compound	space group	system	functional	result
PtAl₄	I4/mmm	in the CoAl₄ lattice	r²SCAN	DOS within ~0.2 eV of E_F 0.309 states/eV per atom
CoPSe	Pmn21	-	PBEsol	DOS within ~0.2 eV of E_F 0.090 states/eV per atom; Hill shear modulus 106.6 GPa; modulus of elasticity (Hill average) 260.8 GPa; Poisson's ratio (Voigt–Reuss–Hill average) 0.223; polycrystalline longitudinal sound velocity 6.798 km/s; v_t (polycrystal) 4.057 km/s
BaSrFe₂C₆	Fm3̄m	in the BaSrFe₂O₆ lattice	HSE06	DOS within ~0.2 eV of E_F 0.369 states/eV per atom; spin polarization around the Fermi energy 62.16 %; largest on-site spin moment 2.213 μ_B
Co₂HfGa	P4/mmm	-3% biaxial strain parallel to (001)	LAK	DOS within ~0.2 eV of E_F 0.455 states/eV per atom; mean Fermi velocity ⟨v_F⟩ 3.957 10⁵ m/s
CuAl₃	P2/c	-	r²SCAN	DOS within ~0.2 eV of E_F 0.328 states/eV per atom
SrMgLa₂	Fm3̄m	-	r2SCAN+SOC	DOS within ~0.2 eV of E_F 0.937 states/eV per atom; mean Fermi velocity ⟨v_F⟩ 3.598 10⁵ m/s
CaIn₂SiGe	C2/m	-	r²SCAN	DOS within ~0.2 eV of E_F 0.103 states/eV per atom
CrB-type YGe	-	+1.6% biaxial strain parallel to (001)	rSCAN	DOS within ~0.2 eV of E_F 0.447 states/eV per atom; mean Fermi velocity ⟨v_F⟩ 5.039 10⁵ m/s; elastic strain energy 6.402 meV atom⁻¹; direction-averaged in-plane stress σ_ip (positive for tension) 2.763 GPa